Simulation summary

We ran PET-MAD-S 1.6 (machine-learned potential) on Sn substituting for Al in Sc9ZrAl2 (P4/mmm) (1 in 4) and found that its substitution energy is -1.0 eV.

We ran DFT (PBEsol) on Hf substituting for Ti in TiPtCu4 (F-43m) (1 in 4) and found that its substitution energy is -0.7 eV.

When Al substituting for Ga in La5Ru3Ga2 (I213) (1 in 8) is calculated with r2SCAN meta-GGA, the substitution energy is 0.2 eV.

We ran r²SCAN+D3(BJ)-ATM on a Te substitutional on S (site 1 of 2) in 4Hb-tantalum(IV) sulfide (1 in 24) and found that its substitution energy is 1.4 eV.

When a Zr substitutional on Ga in chromium gallium carbide MAX phase (1 in 8) is calculated with vdW-DF3-opt1, the substitution energy is -0.2 eV.

We ran DFT (PBEsol) on a Ti substitutional on vanadium in VW3Cr4 (P4/mmm, No. 123) (1 in 4) and found that its substitution energy is 0.0 eV.

When a Co substitutional on Ga in hexagonal gallium(III) phosphide (1 in 18) is calculated with BEEF-vdW (remark: doubtful), the substitution energy is 1.6 eV.

When a Ge substitutional on Si in wurtz-stannite MgCu2SiS4 (1 in 4) is calculated with r2SCAN meta-GGA, the substitution energy is 1.0 eV.